Simulation summary

Crystal & Space group & Method & Formation energy [eV/atom] \\
\hline
orthorhombic CaHP & #62 & optB86b-vdW & -0.79 \\
monoclinic Tl3OCl & #12 & rVV10 & -0.80 \\